{"formula": "CeAuSn", "sg": "P63mc", "case": "substitutional lanthanum on the cerium site (LaCe), doped with 25% lanthanum", "xc": "DFT (PBEsol)", "cell spin magnetic moment [μ_B]": 2.937, "maximum local spin moment [μ_B]": 0.816}
{"formula": "Cd2ZnS2Se", "sg": "P3m1", "case": "substitutional arsenic on the sulfur site (AsS) (next to 3 Cd and 1 Zn), doped with 25% arsenic", "xc": "RPBE", "remark": "doubtful", "cell spin magnetic moment [μ_B]": 0.184, "maximum local spin moment [μ_B]": 0.146}
{"formula": "Cd3SSe2", "sg": "Cm", "case": "P substituting for S (site 1 of 2), 1 in 6", "xc": "DFT (r2SCAN)", "remark": "doubtful: the moment doesn't fit the electron count, so bands are partly filled on this k-mesh", "cell spin magnetic moment [μ_B]": 0.849, "maximum local spin moment [μ_B]": 0.201}
{"formula": "ordered Mg0.5Cd0.5S0.5Se0.5", "sg": "P3m1", "case": "neutral cadmium monovacancy (VCd), 36 atoms/cell", "xc": "DFT (PBEsol)", "cell spin magnetic moment [μ_B]": 1.908, "maximum local spin moment [μ_B]": 0.242}
{"formula": "InGa3SeS3", "sg": "P3m1", "case": "As substituting for Se, 1 in 4", "xc": "PBEsol+D3(BJ)", "remark": "doubtful", "cell spin magnetic moment [μ_B]": 0.296, "maximum local spin moment [μ_B]": 0.029}
{"formula": "phenacite-type Ge3N4", "case": "substitutional bismuth on the germanium site (BiGe), 1-in-12 replacement", "xc": "DFT (PBE)", "remark": "doubtful", "cell spin magnetic moment [μ_B]": 0.500, "maximum local spin moment [μ_B]": 0.066}
{"formula": "ZnGaAlO4", "sg": "Imma", "case": "substitutional indium on the zinc site (InZn), 1-in-4 replacement", "xc": "DFT (r2SCAN)", "remark": "doubtful", "cell spin magnetic moment [μ_B]": 0.208, "maximum local spin moment [μ_B]": 0.018}
{"formula": "tetragonal perovskite BaTiO3", "case": "neutral titanium monovacancy (VTi), 40 atoms/cell", "xc": "PBE+U", "cell spin magnetic moment [μ_B]": 3.998, "maximum local spin moment [μ_B]": 0.528}